Calculations on substitutional Mg (on Si) at the (113) twin interface in Strukturbericht C54 TiSi2 (1.4 solute atoms per nm², with a the shortest axis and c the longest) with PBEsol (remark: not checked against measurements) yield a segregation energy relative to the equivalent site in bulk TiSi2 (negative if bound), most stable site of -1.57 eV.